hexagonal lanthana in P-3m1, defect pair of a lanthanum vacancy defect and a hydrogen interstitial defect, charge -2, C1 but nearly Cs symmetry, local vibrational mode: the 2nd highest of 3, a bend or wag of H across its bond to O / r2SCAN / share of the mode's kinetic energy (on the defect's H): 0.88 / share of the mode's kinetic energy (on an O 0.97 Å from the defect's H): 0.05 / angle of the motion from the c axis (for the defect's H): 17 degrees
substrate-free TiO2 film (tetragonal rutile, P42/mnm) with (110) orientation and 6 layers of cations, p(2×1), clean surfaces, 2 substitutional Y at Ti sites with 1 O vacancy per 38 Å² cell, dopants in the middle of the film / r2SCAN+rVV10 (remark: not checked against measurements) / mean change on doping in the bond vectors of cation layer 1 (counted from the surface, mean of both faces): 0.02 Å / mean change on doping in the bond vectors of cation layer 2 (counted from the surface, mean of both faces): 0.10 Å / mean change on doping in the bond vectors of cation layer 3 (counted from the surface, mean of both faces): 0.61 Å
a-In-Zn-O (cation ratio In:Zn = 1:1), In atom (with a share of the trapped electrons; neighbours O at 2.23, 2.27, 2.29 and 2.31 Å; nearest metal Zn at 2.93 Å; 1.93 Å from the defect) at an O vacancy with one H 2.3 Å away (charge -1; as H on metal; the missing O was bonded to 1 In and 3 Zn; the metals nearest to the vacant site are In at 1.9 Å, Zn at 2.0 Å, Zn at 2.2 Å, Zn at 2.2 Å and In at 3.0 Å) / LAK on r2SCAN geometries (remark: such values missed their lab check, which had only other elements; a learned potential made the glass; it may ionize in a larger cell; metals trap two of the electrons, and in HSE06 such forms are almost never as stable as charge +1) / quadrupole coupling C_Q of ¹¹⁵In: -175 MHz / field-gradient asymmetry η: 0.28
HfZrO4 in Pc, Al on Zr's site next to W on Hf's site, polar orthorhombic phase, Hf and Zr in alternate (001) planes, charge -2, spin 3/2, about C1 symmetry, nucleus: O with 1 Hf at 2.03 Å and 2 Zr at 2.03 to 2.14 Å, 2.89 Å from the atom with the most spin / HSE06 / isotropic ¹⁷O hyperfine coupling a: -7.09 MHz / axial ¹⁷O hyperfine coupling b (A∥ = a + 2b): -0.82 MHz / net spin on the atom (in its Voronoi cell): 0.030 electrons / net s spin on the atom (in its PAW sphere): 0.002 electrons / net p spin on the atom (in its PAW sphere): 0.008 electrons
single Zr impurity on a subsurface Co site 1.9 Å deep in ferromagnetic Co(0001) / r2SCAN+rVV10 on rescaled rev-vdW-DF2 geometries (remark: the same calculation in rev-vdW-DF2 missed its lab check on pure metals) / substitution energy (Zr taken from solid Zr, Co returned to ferromagnetic solid Co): 0.65 eV / segregation energy (from the like site 4.0 Å deep, negative if this site is favored): -0.11 eV
NiAl (nickel monoaluminide) in Pm-3m, constant hydrostatic P = −2 GPa, tension ∥ [100], other σij relaxed, σ and ε referenced to the state under P alone / r2SCAN / transverse strain (along [010], at 1% tensile strain): -0.4 % / transverse strain (along [010], at 2.5% tensile strain): -1.0 % / transverse strain (along [010], at 5% tensile strain): -1.9 % / transverse strain (along [010], at 7.5% tensile strain): -2.8 % / transverse strain (along [010], at 10% tensile strain): -3.7 % / transverse strain (along [010], at 12.5% tensile strain): -4.6 %
interstitial H in amorphous In-Ga oxide (In:Ga = 2:1), mean over samples, Fermi level at the conduction band minimum, against ½H2 / HSE06 (remark: a learned potential made the glass; the activation energy is too high, to judge by measurements) / lowest formation energy plus long-range migration barrier (charge +1): 0.05 eV
Bi_6 cluster on the clean TaC(100) surface, prior to any reaction with the substrate / r2SCAN+rVV10 (remark: this method missed its lab check) / energy of the heaped or upright form less the flat-lying form: -0.08 eV
AlN (aluminum nitride), defect pair of a calcium atom occupying an aluminum lattice site and a lithium atom occupying an aluminum lattice site, charge 0, spin 1/2, about C1 symmetry, nucleus: Al with 4 N at 1.84 to 1.99 Å, 1.99 Å from the atom with the most spin / HSE06 (remark: the isotropic part lacks core polarization) / isotropic ²⁷Al hyperfine coupling a: -4.82 MHz / axial ²⁷Al hyperfine coupling b (A∥ = a + 2b): 1.88 MHz
one F atom replacing one O atom in amorphous In-Ga-Zn oxide (In:Ga:Zn atomic ratio 5:1:6), O site coordinated by two Zn (1.99, 2.12 Å) and two In (2.05, 2.31 Å) in the pristine host / r2SCAN (remark: a learned potential made the glass; not checked against measurements; one site in one model) / Fermi level, counted upwards from the conduction band minimum, at which the ion takes two electrons and parts into a neutral O vacancy and a distant ion (charge +1): 0.98 eV
the reaction PtCl2(CO)2* → PtCl2(CO)* + CO* on Si-terminated PtSi(011) (axes b < a < c) precovered with 17.7 Pt per nm², 1.58 nm² cell / rev-vdW-DF2 (remark: this method missed its lab check on clean surfaces' barriers; the surface itself rearranges; an adsorbed state may be short-lived) / activation barrier from the adsorbed reactant: 0.01 eV
diffusion of the pair of substitutional Ru and a vacancy on Al sites along the Σ5 (310)[001] symmetric tilt grain boundary in CsCl-type IrAl / RPBE (remark: not checked against measurements; not relaxed in its magnetic state) / migration barrier (along [001]): 0.83 eV
monoclinic gallium(III) oxide, defect pair of an aluminum atom occupying a gallium lattice site and a titanium atom occupying a gallium lattice site, charge 0, spin 1/2, on the Ga site with 6 O at a mean 2.00 Å and the Ga site with 6 O at a mean 2.00 Å, about C1 symmetry, nucleus: Al with 6 O at 1.87 to 2.00 Å, part of the defect, 3.04 Å from the atom with the most spin / HSE06 / quadrupole coupling eQVzz/h of ²⁷Al: -1.90 MHz / field-gradient asymmetry η: 0.84 / net spin on the atom (in its Voronoi cell): 0.004 electrons / net s spin on the atom (in its PAW sphere): 0.003 electrons / net p spin on the atom (in its PAW sphere): 0.001 electrons
a-In-Zn-O (cation ratio In:Zn = 5:1), O atom (bonded to 3 In and 1 Zn; 3.66 Å from the defect) at an O vacancy (charge +2; the missing O was bonded to 2 In and 2 Zn; nearest metals Zn at 2.3 Å, In at 2.4 Å, In at 2.4 Å, Zn at 2.7 Å and In at 3.8 Å) / LAK on r2SCAN geometries (remark: such values missed their lab check; a learned potential made the glass) / quadrupole coupling C_Q of ¹⁷O: 1.36 MHz
Hf0.5Zr0.5O2 in the polar orthorhombic Pca2_1 structure with S substituted on 1.56% of the anion sites, σ = 0, Hf16Zr16O63S SQS (one configuration), monodomain, direction 1 = longest axis, direction 3 = +P defined from the fluorite structure / HSE06 (remark: not checked against measurements) / elastic constant C44: 91 GPa / elastic constant C55: 86 GPa / elastic constant C66: 125 GPa
CH3CHI on Ru(0001) precovered with C10H14 (p-cymene) at 0.6 per nm², 1.59 nm² cell, cymene: p-cymene / optB88-vdW//rev-vdW-DF2 (remark: the same calculation in rev-vdW-DF2 missed its lab check on clean surfaces) / formation energy (against CH4(g), HI(g) and H2(g)): 1.94 eV